First-principles data

Compound & Symmetry & Case & Theory & Local spin population from Voronoi analysis [electrons] & d-orbital spin population in the atom's PAW sphere [electrons] \\
\hline
monoclinic HfO$_2$ & P2$_1$/c & Ca-Cu pair (Ca$_{\mathrm{Hf}}$–Cu$_{\mathrm{i}}$), charge +2, spin 1/2, about C1 symmetry, nucleus: Hf with 7 O at 2.04 to 2.23 Å, 2.1 Å from the atom with the most spin & DFT-HSE06 & -0.006 & -0.007 \\